DFT results

SbSeCl [R-3m], isolated sheet, layer count 3 / rVV10 / calculated bandgap 0.8 eV
Pt8PdAl2(001) [C2/m], t_film = 17.8 Å / vdW-DF3-opt2 / work function 5.2 eV
Sr3Pd [Cmcm], neutral oxygen interstitial, 24 atoms per supercell / HSE06 / N(E) within ~0.4 eV of EF 0.529 states/eV per atom
CaAl2Te4 [Cccm], selenium at the tellurium position (site 2 of 2), sublattice concentration 1/16 / r²SCAN+rVV10 / energy of substitution -0.7 eV